DFT results

TiN(111)/o-Hf0.5Zr0.5O2/TiN(111) capacitor, interstitial O (1.4 Å outside the electrode's outer plane that the polarization points towards; nearest its centre are O at 0.0 Å, Ti at 2.2 Å and Ti at 2.2 Å) in a stack
functional: PBEsol on r2SCAN geometries
remark: atoms' shifts narrowly missed their lab check; one small model of the interface; the stack's own moments are left out
defect-induced initial-state O 1s core-level shift for one atom 3.5 Å from the defect center: -0.01 eV

HfO2/SiO2 on a (110)-oriented silicon substrate, interstitial H (charge +1; 1.2 Å into the amorphous HfO2 from the SiO2/HfO2 interface nearest the channel's lower face; nearest its centre are H at 0.0 Å, O at 1.0 Å and O at 2.4 Å) in a stack
functional: PBEsol on HSE06 geometries
remark: atoms' shifts narrowly missed their lab check; one small model of the interface
defect-induced initial-state O 1s core-level shift for one atom 1.0 Å from the defect center: 1.62 eV
defect-induced initial-state O 1s core-level shift for one atom 2.4 Å from the defect center: 0.46 eV
defect-induced initial-state Hf 4f core-level shift for one atom 2.5 Å from the defect center: 0.42 eV
defect-induced initial-state O 1s core-level shift for one atom 2.5 Å from the defect center: 0.22 eV
defect-induced initial-state Hf 4f core-level shift for one atom 2.7 Å from the defect center: 0.59 eV
defect-induced initial-state Hf 4f core-level shift for one atom 2.8 Å from the defect center: 0.48 eV